Simulation summary

The band of the skeletal bend at C bonded to O and Ru (mixed with the skeletal bend at Ru bonded to seven C and O; the 3rd highest in wavenumber of 3 such; one mode per cell) at the reacting site before the step O-Ru(C5H5)(CO)2* + H2O → O-Ru(OH)(CO)2* + CpH (earlier: RuCpEt(CO)2 binds at O-H and loses Et as C2H6) on α-cristobalite SiO$_2$(101) with a single-silanol density of 4.9 nm⁻² (cell area 1.6 nm²) was studied in DFT (PBEsol) (remark: not checked against measurements), where its infrared intensity (per cell, field normal to the surface) equals 5.1 km/mol.